## pristine (0001) facet of α-phase Al$_{2}$O$_{3}$, Hf atom (in Cl3Hf; bonded to 3 Cl, and to 3 O of the surface) of the adsorbed product of the step HfCl4 → HfCl3* + Cl*, surface coverage 0.73 nm⁻²
PBEsol ΔSCF on r2SCAN+rVV10 geometries results
remark: its lab check passed, but had no case like this; its calibration, in a metal, may not carry over; the product may have lower forms; less sure for a transition metal in a compound
core-level Hf 4f7/2 binding energy (from the vacuum level of the adsorbate-free surface, calibrated to one measured line): 22.01 eV

## 2H-tungsten diselenide (space group P6$_{3}$/mmc, #194), Sn-on-Se substitution
DD-RSH-CAM results
remark: a charge may not be stable
transition level above valence band (+1/0): 0.09 eV
transition level below conduction band (+1/0): 1.42 eV

## amorphous SiO2 with 1.4 free OH per nm², ligand transfer O* + Hacac → O-H* + acac*, which hands acac to a top Si atom (originally bonded to 4 O), 1.45 nm² cell
rev-vdW-DF2//r2SCAN+rVV10 results
remark: not checked against measurements; a higher saddle may lie on the way; a lower path may exist; one patch of a glass that a learned potential made; the barrier may be largely the molecule's release from another site; the site is in a strained three-membered ring; the surface is metastable, as it has a lower form
activation barrier (from the adsorbed state): 1.71 eV
transition-state energy (relative to the separated reactants): 0.23 eV
reverse barrier: 1.15 eV

## amorphous Ga2O3, O atom (bonded to 3 Ga at 1.83 to 1.85 Å), defect-free, quenched sample 3
DFT-r2SCAN results
remark: such values missed their lab check; a learned potential made the glass
quadrupole coupling C_Q of ¹⁷O: 5.19 MHz
field-gradient asymmetry η: 0.33